Simulation summary

At the rev-vdW-DF2 level, NH adlayer on the Al-terminated Ni$_2$Al$_3$ (10$\bar{1}$1) facet (1.21 nm² surface supercell) (remark: not checked against measurements; the surface itself rearranges) shows an adlayer formation energy per adsorbate at 6.6/nm², with gaseous NH$_3$ and H$_2$ as reference states of -1.15 eV, an adlayer formation energy per adsorbate at 8.3/nm², with gaseous NH$_3$ and H$_2$ as reference states of -1.06 eV, an adlayer formation energy per adsorbate at 10.8/nm², with gaseous NH$_3$ and H$_2$ as reference states of -1.01 eV, an adlayer formation energy per adsorbate at 12.4/nm², with gaseous NH$_3$ and H$_2$ as reference states of -0.89 eV and an adlayer formation energy per adsorbate at 13.2/nm², with gaseous NH$_3$ and H$_2$ as reference states of -0.76 eV.
At the r2SCAN+rVV10 level, an N atom (in H7N3Ta; bonded to 3 H and Ta) of the adsorbed product of the step N-H* + N-Ta(NH2)4* → (N)2Ta(NH2)3* + NH3 (earlier: TaCl5 binds at N-H and loses Cl as HCl, then NH3 replaces the grafted group's Cl with NH2, releasing HCl (four times)) on AlN(10-10), with one NH2 on each top Al and one H on each top N (coverage 1.08 per nm²) (remark: one NH2 had gained or lost an atom beforehand, which the equation doesn't show; the product may have lower forms) shows a length of the N–H bond of 1.01 Å, a length of the N–Ta bond of 2.59 Å and a height along the surface normal, measured from the adsorbate-free slab's topmost heavy atom of 2.8 Å.
At the RPBE ΔSCF on r2SCAN+rVV10 geometries level, a surface Ti atom (bonded to 8 Si, and to I of the adsorbate; level with the adsorbate-free surface's top heavy atom; one of 4 alike) beside reacted SiI4 (split into Si (on Si and Ti) and 4 × I (on Ti)) on bare C54-TiSi2(001) (coverage 0.64 per nm²) (remark: its lab check passed, but had no case like this; the thin slab distorts; the surface is metastable, as it has a lower form; other products may be lower) shows a Ti 2p3/2 CLS relative to the substrate component of 0.63 eV.
According to rev-vdW-DF2, Al/Co-terminated CoAl(110) with one outermost Al atom replaced by Sc has a height of the scandium atom over the uppermost atoms of the pristine surface of 0.30 Å, a distance of Sc from the ideal lattice position of 0.30 Å, a nearest Sc–Co separation of 2.56 Å, a nearest Sc–Al separation of 2.91 Å, a Sc Bader charge of 1.31 e and a largest host-lattice atomic displacement u$_{max}$ of 0.10 Å.
At the GGA-PBEsol level, a rutile TiO$_2$ supercell (16 formula units) with 3 P and 1 Li substituting for Ti atoms (space group P1, lowest-energy configuration sampled, fully relaxed at zero pressure, a ≤ b in the parent rutile frame) (remark: the same calculation in PBEsol on the r2SCAN+rVV10 structure missed its lab check; the rutile cell can't hold a distortion that may lower it) shows an ε$_∞$,aa of 5.24, an ε^∞_bb of 5.28 and a high-frequency dielectric constant along c of 6.39.
At the r2SCAN+rVV10 level, an Al atom (in AlCl2; bonded to 2 Cl, and to Co of the surface) of reacted AlMeCl2 (split into AlCl2 (on Co) and CH3 (on Si)) on clean Si-Co-Si trilayer-terminated CoSi$_2$(111) (surface concentration Γ = 0.91 nm⁻²) (remark: other products may be lower) shows a shortest Al-Cl bond distance of 2.11 Å, a maximum Al–Cl bond length of 2.13 Å, an Al–Co(surf) bond length of 2.36 Å and a height along the surface normal, measured from the adsorbate-free slab's topmost heavy atom of 1.8 Å.
At the RPBE//rev-vdW-DF2 level, the reaction MoH2Cp2* → MoH2(Cp)* + (Cp)* on Mo/N-terminated β-Mo2N(001) (remark: an adsorbate's ring lies on the surface, and has nearly left its metal; it probably has a faster way to split) shows an activation barrier relative to the adsorbed reactant of 0.01 eV.
According to r2SCAN on HSE06 geometries, Cr replacing La in A-type La$_2$O$_3$ (charge -2, spin 5/2, about C1 symmetry, nucleus: Cr with 2 O at 2.03 Å, part of the defect and with the most spin) (remark: not checked against measurements; this charge is never the stable one; the ground state is unsure) has a C$_Q$(⁵³Cr) of 32.8 MHz.
At the rev-vdW-DF2 level, the band of the C-H stretch of CH3 bonded to N (one mode per cell) at the reacting site after the step O-H* + HfCp(NMe2)3 → O-Hf(NMe2)3* + CpH on α-cristobalite SiO2(101) with 4.9 single silanols per nm² (1.6 nm² cell) (remark: not checked against measurements; the product may have lower forms) shows an IR band intensity per simulation cell (electric field along the surface normal) of 7.2 km/mol.
According to r2SCAN+rVV10, the band of the symmetric N-C stretch of CH3 bonded to N (2 modes per cell) at the reacting site after the step Si-H* + HfCp(NMe2)3 → Si-Hf(C5H5)(NMe2)2* + HNMe2 on hydrogen-terminated silicon (100)-(2×1) with one hydrogen atom at each end of every dimer (1.2 nm² supercell) (remark: the product may have lower forms) has a minimum harmonic wavenumber among the band's modes of 955 cm-1 and a highest harmonic frequency in the band of 961 cm-1.
According to r2SCAN+rVV10 on rev-vdW-DF2 geometries, an ordered monolayer of the carboxylic acid C12H22O2 (R-COOH → RCOO* + H*, R = undec-10-enyl, H* on a surface anion) on bare rutile TiO2(110) (3.49 molecules per nm², 2 per cell) (remark: not checked against measurements; sensitive to the slab's thickness; protons moved, so the layer isn't quite the equation's product) has an average reaction energy per adsorbate (uncoated surface and gas as reference, negative = favourable) of -2.59 eV.
According to LAK + Landauer transport, Ti solutes at the symmetric Σ11 (332)[1$\bar{1}$0] tilt boundary in fcc Al (substitutional at Al site, 2.67 solute atoms/nm²) (remark: the same calculation in r2SCAN missed its lab check on pure metals' clean boundaries; may not be converged) has a change in specific resistance relative to the clean grain boundary of 0.239 fΩ m², a resistance–area product (RA) of 0.620 fΩ m², a mean electron reflectivity of 45.8 % and a Landauer conductance per unit cross-sectional area of 0.7386 ×10¹⁵ S/m².
According to optB86b-vdW on r2SCAN geometries, Os diffusing by the vacancy mechanism in tantalum nitride (TaN) (P$\bar{6}$m2) (Ta-site species + V_Ta pair, chemical-potential range cut off by elemental precipitation or spontaneous vacancies, stability against other compounds not imposed) (remark: the same calculation in r2SCAN missed its lab check; diffusion in real samples may be far faster) has an activation energy for diffusion including vacancy formation in the tantalum-rich limit of 6.25 eV and an activation energy for diffusion including vacancy formation in the nitrogen-rich limit of 3.58 eV.
At the RPBE on r2SCAN geometries level, a Zn interstitial in titanium aluminum carbide (Ti$_2$AlC) (P6$_3$/mmc) (remark: not checked against measurements) shows a heat of solution of Zn from bulk zinc of 0.60 eV.
According to r²SCAN, La on Hf's site near the interface of monoclinic HfO2(001) on amorphous SiO2 (depth 0.9 Å into m-HfO$_2$ measured from interface 2, 7 O neighbours) (remark: one site in one model; shallow levels aren't counted) has a stable charge state (E$_F$ at VBM of monoclinic HfO$_2$) of 1 e and an equilibrium charge state q for E$_F$ at the monoclinic HfO$_2$ CBM of -1 e.
According to LAK on r2SCAN geometries, InSb:Si (F-43m, N_Si = 4.5×10²⁰ cm⁻³, 3.12% of Sb sites) (neutral dopants in a periodic supercell, lattice constants fixed at the undoped r2SCAN+rVV10 values, without SOC) (remark: the same calculation in HSE06 missed its lab check) has an increase in the optical gap ΔE$_g$,opt (undoped host, rigid bands, equal hole density) of 0.399 eV, a hole optical mass from rigid-band filling of the pure host to the same carrier concentration of 0.380 m_e and an unscreened plasma energy of the undoped host in the rigid-band approximation at the same hole concentration of 1.28 eV.
At the PBE0-D3(BJ) on r2SCAN+rVV10 geometries level, the reaction Si-O + HCl → Si-Cl + H-O of one molecule with one Si-O bond in BPSG oxide with atomic ratios B/Si = 3/14 and P/Si = 2/14 (simulation cell Si$_{28}$B$_6$P$_4$O$_{75}$) (breaking one 1.62 Å bond, chosen for its low saddle-point energy, between an attacked Si with 4 O ligands and a leaving O linking 2 Si at an angle of 137°) (remark: barely checked against measurements; the glass is a bond-switching model; probably about 0.2 eV too low, to judge by coupled cluster on molecules; a higher saddle may lie on the way) shows a TS energy (relative to the isolated molecule and bare glass) of 0.82 eV and an energy barrier relative to the most stable pre-reaction complex at the bond of 1.37 eV.
According to r2SCAN on HSE06 geometries, a defect pair of Sr replacing Hf and C replacing O in hafnium zirconium oxide (HfZrO$_4$) (Pc) (polar orthorhombic phase, Hf and Zr in alternate (001) planes, charge -1, spin 1/2, on the O site with 2 Hf and 1 Zr at a mean 2.11 Å, about C1 symmetry, nucleus: O with 2 Hf at 2.13 to 2.28 Å and 2 Zr at 2.18 to 2.20 Å, 2.62 Å from the atom with the most spin) has a C$_Q$(¹⁷O) of -1.35 MHz and an atomic spin population (Voronoi partitioning) of 0.030 electrons.
According to LDA, polar orthorhombic Hf$_{0.5}$Zr$_{0.5}$O$_2$ with both Si substitution (6.25% of cation sites) and uncompensated O-site vacancies (1.56% of O sites) (stress-free cell, one SQS of composition Hf$_{15}$Zr$_{15}$Si$_2$O$_{63}$, uniform +P to -P reversal, polar ↔ spacer layers) (remark: the same calculation in r2SCAN+rVV10 missed its lab check; real films switch at far lower fields) has an intrinsic coercive field from the maximum slope of the switching path, forward of 28.2 MV/cm and an E$_c$ (intrinsic, max. path slope, backward) of 13.6 MV/cm.
According to r²SCAN, a Zn atom (bonded to 4 O; 2.63 Å from the defect) at interstitial H (charge -1; as a hydroxyl; nearest metals Zn at 2.2 Å, Zn at 2.2 Å, Zn at 2.6 Å, In at 2.7 Å and In at 2.9 Å) in In-Zn-O in the amorphous phase (In:Zn at. ratio 1:2) (remark: such values missed their lab check; a learned potential made the glass; it may ionize in a larger cell; metals trap two of the electrons, and in HSE06 such forms are almost never as stable as charge +1) has a C_Q(⁶⁷Zn) of -20.0 MHz and an electric-field-gradient (EFG) asymmetry η of 0.89.
According to HSE06+rVV10 on r2SCAN+rVV10 geometries, one Cs atom on suspended single-layer 1H-MoSe$_2$ with a vacancy cluster of one Mo plus its six nearest-neighbour Se atoms (adatom at its adsorption site, supercell with 74 sheet atoms) has an absolute HOMO level on the vacuum scale, atom side of -5.21 eV and an energy of the lowest unoccupied state referenced to the atom-side vacuum level of -4.50 eV.
At the r²SCAN level, polar orthorhombic (Pca21) Hf0.75Zr0.25O2 with Si on 6.25% of the cation sites (stress-free, one quasi-random Hf23Zr7Si2O64 cell, single domain, axis 1 the long one and 3 along the polarization as counted from fluorite) (remark: not checked against measurements) shows a piezoelectric coefficient e$_{33}$ of -2.29 C m⁻², a piezoelectric coefficient e$_{31}$ of -3.05 C m⁻², a piezoelectric coefficient e$_{32}$ of -1.62 C m⁻², a piezoelectric coefficient e$_{15}$ of -0.68 C m⁻² and a piezoelectric coefficient e$_{24}$ of 0.69 C m⁻².
According to r²SCAN, an extra Sn atom in amorphous LaAlO3 (charge +1, mean over cells' lowest sites) (remark: this method missed its lab check; a learned potential made the glass) has a NN distance around Sn of 2.13 Å.
At the optB88-vdW//rev-vdW-DF2 level, the reaction Al(CH3CH(CH2)CH3)2* → Al(CH3CH(CH2)CH3)* + CH3CH(CH2)CH3* on Al/Cu-terminated η2-CuAl(001) (axes b < c < a) (remark: this method puts whole depositions too far uphill) shows a reaction energy relative to isolated adsorbed species, without coadsorbate interactions of -0.33 eV.